Calculated properties

- ZrSi2C3 (Pmm2), neutral C vacancy (site 4 of 4), 48-atom cell, from the pure elements: DFT (LDA) (remark: doubtful: it includes the strain energy of another functional's geometry) ΔE_f 2.80 eV
- HfTa7C8 (P2/m), neutral Ta vacancy (site 2 of 5), 32-atom cell, from the pure elements: DFT (r2SCAN) ΔE_f 4.03 eV